Simulation summary

We ran BEEF-vdW on C6H11AuCl2S3 [P2_12_12_1] (ε_[001] = +2%, uniaxial) and found that its reciprocal of the direction-averaged inverse hole effective mass is 5.044 m_0.
We ran PBEsol+DMFT on the Fe-Pt-Co-Ni compound Fe2Pt2CoNi2 [C2/m] (at the lattice parameters of Fe2Pt2PdNi2) and found that its maximum PM-phase persistent d-shell moment is 2.598 Bohr magnetons and its largest unscreened (instantaneous) d-shell local moment is 2.819 Bohr magnetons.